r2SCAN meta-GGA predicts that Sn2PbSi in C2 (on the lattice of Sn2GeSi) has a lowest zone-center optical phonon frequency (negative if imaginary) of -33.64 cm-1.
Stillinger-Weber (force field) predicts that Cd4HgSeTe4 in I-4 (+2.4% uniaxial strain along [110], other dimensions held) has a lowest zone-center optical phonon frequency (negative if imaginary) of 65.42 cm-1.
r2SCAN meta-GGA predicts that Cs3KAuI2Cl in Pm, no. 6 (in the unit cell of Cs3RbAuI2Cl) has a lowest zone-center optical phonon frequency (negative if imaginary) of 22.80 cm-1, a mean clamped-ion dielectric constant of 2.763 and a n∞ (orientational average) of 1.662.
GGA-PBEsol predicts that Nb8Pd in I4/mmm, no. 139 has a lowest zone-center optical phonon frequency (negative if imaginary) of 123.3 cm-1.
AM05 predicts that FrRbAg2Te2 in P-3m1, no. 164 (under 4.5 GPa) has a lowest zone-center optical phonon frequency (negative if imaginary) of 48.62 cm-1.
r2SCAN meta-GGA gives AlB4N5 in I-4m2, no. 119 a lowest zone-center optical phonon frequency (negative if imaginary) of 256.9 cm-1, a directionally averaged lattice thermal conductivity κL at room temperature of 238.4 W/m·K, a lattice thermal conductivity perpendicular to the c axis at room temperature of 291.7 W/m·K and an isotropic average of the lattice thermal conductivity tensor at room temperature in the absence of isotopic disorder of 279.3 W/m·K.
GGA-PBEsol predicts that KAuS3 in C2/c, no. 15 has a lowest zone-center optical phonon frequency (negative if imaginary) of 20.25 cm-1.
r2SCAN meta-GGA predicts that MoP in P-6m2 (+2.4% uniaxial strain along [1-100]) has a lowest zone-center optical phonon frequency (negative if imaginary) of 387.8 cm-1.